Calculated properties

[HSE06] lanthanum-doped HfO2/SiO2 on (001) silicon, O atom (bonded to 1 Si at 1.62 Å, 1 Hf at 2.09 Å and 1 La at 2.65 Å; 0.2 Å into the amorphous HfO2 from the SiO2/HfO2 interface nearest the channel's upper face) in a stack (remark: one small model of the interface): ground-state IAO charge of O = -0.88 e
[HSE06] Si(001)–SiO2 interface, O atom (bonded to 2 Si at 1.62 to 1.63 Å with an angle of 131°; 3.3 Å from the defect's centre; 3.0 Å into the amorphous SiO2 from the interface) at a Si dangling bond (backed by three Si, a model of the Pb1 centre) with added SH (charge 0; 0.4 Å into the amorphous SiO2 from the interface) in a stack (remark: one small model of the interface): ground-state IAO charge of O = -0.93 e